First-principles data

1. O₅PTa [#129], neutral Ta monovacancy, 28-atom host supercell: r2SCAN meta-GGA (remark: doubtful: differences from other cells or methods may come from unequal k-meshes, smearings or other settings) highest spin magnetic moment among all atomic sites 1.843 Bohr magnetons
2. BaNb₄O₆ [#65]: HSE06 hybrid DFT density of states N(E) averaged over approximately E_F ± 0.4 eV 0.163 states/eV per atom